Computed values

ferroelectric orthorhombic HfO2, complex of C on the O site and C on the O site (CO–CO), charge +2, at a 4-fold site of O, C1 symmetry, local vibrational mode: the only one, mainly a stretch of C-C
functional: r2SCAN
remark: its lab check passed, but had no case like this
harmonic frequency: 1857 1/cm
harmonic wavenumber for ¹²C → ¹³C isotopic substitution at both C sites of the defect: 1784 1/cm

the reaction CH2CHCHC* → CHCHCHC* + H* on Pt(111)
functional: harmonic transition-state theory on RPBE//rev-vdW-DF2
log10 of the forward rate coefficient in s⁻¹ at 200 °C: 7.3
log10 of the forward rate coefficient in s⁻¹ at 300 °C: 8.4
log10 of the forward rate coefficient in s⁻¹ at 400 °C: 9.3
log10 of the reverse rate constant in s⁻¹ at 300 °C, per site at unit coverages: 8.4

amorphous In-Zn oxide (In:Zn = 1:1), Zn atom (bonded to 4 O; 3.20 Å from the defect) at an O vacancy (charge 0; the missing O was bonded to 3 In; nearest metals In at 2.0 Å, In at 2.3 Å, In at 2.6 Å, Zn at 3.2 Å and Zn at 3.3 Å)
functional: r2SCAN
remark: such values missed their lab check; a learned potential made the glass; it may ionize in a larger cell
nuclear quadrupole coupling constant C_Q of ⁶⁷Zn: 22.1 MHz
ηQ: 0.68

reaction AlH(iPr-amd)* → Al(iPr-amd)* + H* on Al-terminated NiAl(100), iPr-amd: N,N'-diisopropylacetamidinate
functional: RPBE//rev-vdW-DF2
remark: this method puts whole depositions too far uphill
energy change of the surface reaction, each species adsorbed on its own: 0.12 eV

orthorhombic SrBi2Ta2O9 (space group Cmc21, No. 36), As on the O site (AsO), at the 8b Wyckoff position with 1 Ta nearest neighbours, average distance 1.89 Å
functional: HSE06
remark: this charge state isn't settled
nearest-neighbour As–O distance, charge state +7: 1.67 Å
As displacement from the ideal lattice site, charge state +7: 1.67 Å
nearest-neighbour As–O distance, charge state +3: 1.77 Å
As displacement from the ideal lattice site, charge state +3: 1.26 Å
nearest-neighbour As–Ta distance, charge state -1: 2.50 Å
As displacement from the ideal lattice site, charge state -1: 0.75 Å

α-cristobalite SiO2(101) with 4.9 single silanols per nm², reaction O-H* + Al(OMe)3 → O-Al(OMe)2* + MeOH (first ligand exchange), 1.63 nm² cell
functional: HSE06-D3(BJ)//r2SCAN+rVV10 with a ωB97M-V cluster correction
remark: not checked against measurements
E(pre-reaction complex) − E(surface) − E(gas-phase reactant): -1.90 eV
overall reaction energy ΔE (isolated reactants → isolated products): -1.59 eV
ΔE (separated reactants → adsorbed products, before desorption): -2.66 eV
desorption energy of the gas-phase product: 1.07 eV

a shorted capacitor of monoclinic (P21/c) HfO2 (001) between RuAl(110) electrodes, 8 cation planes thick, clamped to the polar phase's lattice, twofold axis a along the polar phase's long axis, CsCl-type RuAl strained to fit the film, abrupt single-domain model, at the wider of its two interfaces
functional: r2SCAN+rVV10
remark: not checked against measurements
areal density of Hf(film)–Ru(electrode) contacts: 14.0 per nm²
shortest distance from a film hafnium atom to an electrode ruthenium atom: 2.79 Å
avg. contact length, film Hf to electrode Ru: 3.18 Å
areal density of Hf(film)–Al(electrode) contacts: 12.7 per nm²
shortest distance from a film hafnium atom to an electrode aluminum atom: 2.89 Å
avg. contact length, film Hf to electrode Al: 3.25 Å

OsAl (space group Pm-3m, No. 221), Na diffusion by exchange with a vacancy, substitutional on the Al site, paired with V_Al
functional: r2SCAN
remark: not checked against measurements; a lower, disordered structure isn't counted; activation energies built on it missed their lab check
3D migration barrier: 3.67 eV
peak energy of the highest impurity–vacancy exchange step, measured from the most strongly bound impurity–vacancy pair: 3.67 eV